(010) monoclinic F1 H4 N1 O4 S1 Sn1 surface (P21/c), H-terminated, with N beneath by r2SCAN+rVV10 → displacement of surface hydrogen atoms away from the middle of the slab -0.14 Å
Eu2Ge (Pnma), (100) surface, ending in Eu over Eu by r²SCAN → displacement of surface europium atoms away from the middle of the slab -0.30 Å
orthorhombic Sr2Rh4PtB4 (strontium rhodium platinum boride) (Fmmm), (001) facet, terminated by a half-occupied layer of Rh, with Sr beneath by r²SCAN → displacement of surface rhodium atoms away from the middle of the slab -0.17 Å
orthorhombic YNiGe2 (yttrium nickel germanide) (Cmcm), (001) facet, YNiGe2-terminated, with YNiGe2 beneath by r²SCAN → displacement of surface yttrium atoms away from the middle of the slab -0.16 Å, displacement of surface nickel atoms away from the middle of the slab -0.06 Å
LiN3 (C2/m), (100) surface, ending in N over LiN by r²SCAN → displacement of surface nitrogen atoms away from the middle of the slab -0.08 Å
(10-10) hexagonal Mn-Fe compound MnFe3 surface (P63/mmc), MnFe-terminated, with 2 Fe beneath by r²SCAN → displacement of surface iron atoms away from the middle of the slab 0.11 Å, displacement of surface manganese atoms away from the middle of the slab 0.20 Å
BaIrSn3 (I4mm), (100) surface, ending in BaIrSn3 over BaIrSn3 by r²SCAN → displacement of surface barium atoms away from the middle of the slab -0.01 Å, displacement of surface iridium atoms away from the middle of the slab -0.26 Å, displacement of surface tin atoms away from the middle of the slab 0.09 Å
tetragonal Ti8GaC4 (titanium gallium carbide) (I4/m), (001) facet, Ti8GaC4-terminated, with Ti8GaC4 beneath by r²SCAN → displacement of surface carbon atoms away from the middle of the slab -0.04 Å, displacement of surface gallium atoms away from the middle of the slab -0.45 Å
(100) monoclinic Ca-Pd compound Ca5Pd2 surface (C2/c), Ca-terminated, with Pd beneath by r²SCAN → displacement of surface calcium atoms away from the middle of the slab -0.12 Å
LaP7 (P21/c), (011) surface, ending in P (out of LaP2) over half a plane of P, 2 P, LaP (out of LaP2) and 2 P by r²SCAN → displacement of surface phosphorus atoms away from the middle of the slab 0.23 Å
ThAu2Si2 (I4/mmm), (103) surface, ending in Au over Si by r²SCAN → displacement of surface gold atoms away from the middle of the slab -0.32 Å
(201) tetragonal La-Mg-Ni compound La2MgNi2 surface (P4/mbm), Ni-terminated, with La beneath by r²SCAN → displacement of surface nickel atoms away from the middle of the slab -0.39 Å